r2SCAN+rVV10 and r2SCAN predicts that wurtzite AlSb (P6_3mc, hexagonal) has a hole Fröhlich parameter αh of 0.138, a h⁺ polaron binding energy of 5.8 meV, a m_pol (holes) of 0.56 m_0 and a mean polar LO phonon energy of 42 meV. HSE06+SOC predicts that mobile electrons in rhombohedral KScO2 (R-3m, rhombohedral) has a thermopower at 900 K for a doping level of 1e+18 cm⁻³ of -707 μV/K, a thermopower at 900 K for a doping level of 1e+19 cm⁻³ of -509 μV/K, a thermopower at 900 K for a doping level of 1e+20 cm⁻³ of -313 μV/K and a thermopower at 900 K for a doping level of 1e+21 cm⁻³ of -136 μV/K. r2SCAN+SOC gives mobile electrons in monoclinic ScSbS3 (P2_1/m, monoclinic) (remark: The undoped crystal's own electrons and holes change the coefficient by 10 μV/K or more up to 10¹⁸ per cm³ at 900 K, and the second set's often at heavier doping and lower temperature too. Those values hang on the gap, and on giving electrons and holes the same relaxation time. r2SCAN usually makes a gap too narrow. HSE06 gives these bands a gap of 1.31 eV) a thermopower at 300 K for a doping level of 1e+18 cm⁻³ of -513 μV/K, a thermopower at 300 K for a doping level of 1e+19 cm⁻³ of -317 μV/K, a thermopower at 300 K for a doping level of 1e+20 cm⁻³ of -141 μV/K and a thermopower at 300 K for a doping level of 1e+21 cm⁻³ of -21 μV/K. r2SCAN+rVV10 and r2SCAN gives Ba2SnSe3F2 (Pnma) a wavenumber of the most intense infrared band of 230 cm^-1, an IR intensity of the most intense mode of 685 km/mol, a summed IR intensity ΣI_IR of 1877 km/mol and a maximum polar-mode LO frequency ωLO of 319 cm^-1.